Calculated properties

With r²SCAN+rVV10, we obtain for Ba$_3$Au$_2$ in R-3m, #166 a N(E$_F$) of 0.40 per eV per atom.
With r2SCAN, we obtain for BaPt$_2$Al$_3$ in C2/m, #12 a N(E$_F$) of 0.38 per eV per atom.
Calculations on MgZn$_{11}$Ga in C2/m, #12 with r2SCAN yield a N(E$_F$) of 0.24 per eV per atom.
With r2SCAN, we obtain for NbPS in Immm, #71 a N(E$_F$) of 0.46 per eV per atom.